Calculated properties

Formula & Space group & System & Theory & Remark & Result \\
\hline
α-cristobalite SiO2(101) with 4.9 single silanols per nm² & - & band of the Si-O stretch of O bonded to Hf and Si (mixed with the Hf-O stretch of O bonded to Hf and Si; one mode per cell) at the reacting site before the step O-Hf(OMe)3* + H2S → O-Hf(OMe)2(SH)* + MeOH (earlier: Hf(OMe)4 monomer binds at O-H and loses OMe as MeOH), 1.6 nm² cell & r2SCAN+rVV10 & such values missed their lab check in r2SCAN+rVV10 & harmonic vibrational wavenumber ν̃ 1042 cm^-1; harmonic freq. (deuterated, H → D) 1036 cm^-1 \\
bare Ir(111) & - & gain peak (mostly the antisymmetric N-C stretch of CH3 bonded to N) in the infrared difference spectrum (after less before, reacting groups only, field normal to the surface, 20 cm-1 line width) of the step Ti(NMe2)4 → Ti(NMe2)3* + NMe2*, 1.0 nm² cell & r2SCAN+rVV10 & such values missed their lab check in r2SCAN+rVV10; the product may have lower forms & harmonic vibrational wavenumber ν̃ 1168 cm^-1 \\
otherwise clean Si(001)-2×1, with its top layer of Ge & - & band of the rock of SiH2 bonded to two Ge (one mode per cell) at the reacting site before the step SiH2* → SiH* + H* (bridging neighbouring atoms of two dimers in one row (Ge and Ge)), 2.4 nm² cell & r2SCAN+rVV10 & - & harmonic vibrational wavenumber ν̃ 409 cm^-1; harmonic freq. (deuterated, H → D) 319 cm^-1 \\
zinc-blende CdTe & F4̄3m & P_Te–As_Te complex, charge +2, C1 symmetry, local vibrational mode: the 2nd highest of 5 found about its light atoms, mainly a stretch of Cd-P & RPBE at r2SCAN's lattice & the defect has a further local mode, which wasn't calculated & harmonic vibrational frequency (64-site supercell, single k-point) 319 cm^-1 \\